Computed values

When rock-salt yttrium antimonide [Fm-3m, no. 225] is calculated with r2SCAN, from the optical spectrum, the conduction-electron plasma energy is 2.12 eV.

When Sr2IrGa [R3m, no. 160] is calculated with r2SCAN, from the optical spectrum, the conduction-electron plasma energy is 3.38 eV.

When NiTa8C4S8 [P-3m1] (wavelength: 555, thickness: 200) is calculated with r2SCAN, from the optical spectrum, the conduction-electron plasma energy is 2.63 eV.

We ran r2SCAN, from the optical spectrum on PtSbTe [P213, no. 198] and found that its conduction-electron plasma energy is 3.97 eV.

We ran r2SCAN+rVV10, from the optical spectrum on La2SnO2 [I4/mmm, no. 139] and found that its conduction-electron plasma energy is 4.05 eV.

We ran r2SCAN, from the optical spectrum on Y3Ge2 [P4/mbm, no. 127] and found that its conduction-electron plasma energy is 2.71 eV.

We ran r2SCAN, from the optical spectrum on Ta6O [C2/m, no. 12] and found that its conduction-electron plasma energy is 4.19 eV.

When Y3S4 [C2/m, no. 12] is calculated with r2SCAN+rVV10, from the optical spectrum, the conduction-electron plasma energy is 3.16 eV.

When C14 Laves phase ScTc2 [P63/mmc] is calculated with r2SCAN, from the optical spectrum, the conduction-electron plasma energy is 4.39 eV.

We ran r2SCAN, from the optical spectrum on Y2MgS3 [P-3m1] and found that its conduction-electron plasma energy is 3.51 eV.

We ran r2SCAN, from the optical spectrum on PrPd2Au4 [I4/mmm, no. 139] and found that its conduction-electron plasma energy is 4.40 eV.

We ran r2SCAN+U, from the optical spectrum on Sr4V3O10 [I4/mmm, no. 139] (wavelength: 633, thickness: 10) and found that its conduction-electron plasma energy is 1.58 eV.

When Ni3Sn4 [C2/m, no. 12] is calculated with r2SCAN, from the optical spectrum, the conduction-electron plasma energy is 4.89 eV.

We ran r2SCAN, from the optical spectrum on pentamagnesium digallide (Mg5Ga2) [Ibam, no. 72] and found that its conduction-electron plasma energy is 5.11 eV.

We ran r2SCAN+rVV10, from the optical spectrum on InGaBi2 [P-4m2] and found that its conduction-electron plasma energy is 3.47 eV.

We ran r2SCAN, from the optical spectrum on Zr2TiC3 [P-3m1, no. 164] and found that its conduction-electron plasma energy is 3.46 eV.

When ZrMoSi [Pnma, no. 62] is calculated with r2SCAN, from the optical spectrum, the conduction-electron plasma energy is 3.03 eV.

We ran r2SCAN, from the optical spectrum on Mg6Ni16Ge7 [Fm-3m] and found that its conduction-electron plasma energy is 2.43 eV.

When HfZr5N6 [C2/m, no. 12] is calculated with r2SCAN, from the optical spectrum, the conduction-electron plasma energy is 7.72 eV.

We ran r2SCAN, from the optical spectrum on CaPtGe [Pnma, no. 62] and found that its conduction-electron plasma energy is 4.08 eV.

When La4ON2 [R-3m, no. 166] is calculated with r2SCAN, from the optical spectrum, the conduction-electron plasma energy is 3.27 eV.

When Mn2Fe3Pb [I41/amd, no. 141] is calculated with r2SCAN, from the optical spectrum, the conduction-electron plasma energy is 4.81 eV.

We ran r2SCAN+rVV10, from the optical spectrum on Li2Sr2Nb3O10 [I4/mmm, no. 139] and found that its conduction-electron plasma energy is 2.45 eV.

When Ti8C3N4 [C2/m, no. 12] is calculated with r2SCAN+rVV10, from the optical spectrum, the conduction-electron plasma energy is 3.72 eV.